hydroxylated monoclinic HfO2(-111), with 2.3 terminal OH and 2.3 bridging OH per nm², surface O atom (bonded to H and Hf, and to Si of the adsorbate; accepting an H bond from O; level with the adsorbate-free surface's top heavy atom) beside intact adsorbed SiH3(NMe2), coverage 0.76 per nm² | r²SCAN ΔSCF on r²SCAN+rVV10 geometries (remark: its lab check passed, but had no case like this) | binding energy Eb of the oxygen 1s level with respect to the vacuum level of the surface without adsorbates (calibrated to one measured line): 537.66 eV | ΔEB(O 1s) relative to the substrate line: 2.45 eV | initial-state contribution to the O 1s core-level shift relative to the substrate peak: 1.27 eV | final-state component of the O 1s CLS (referenced to the substrate line): 1.18 eV
α-quartz SiO2(10-10) with 7.6 vicinal silanols per nm², surface O atom (bonded to Si; accepting an H bond from N, accepting an H bond from O; 0.4 Å below the adsorbate-free surface's top heavy atom) beside reacted HNMe2 (turned into C2H8N (with H from the slab, with no bond to the surface)), adsorbate coverage of 0.76 per nm² | PBEsol ΔSCF on r²SCAN+rVV10 geometries (remark: its lab check passed, but had no case like this; other products may be lower) | binding energy Eb of the oxygen 1s level with respect to the vacuum level of the surface without adsorbates (calibrated to one measured line): 536.33 eV | ΔEB(O 1s) relative to the substrate line: -1.75 eV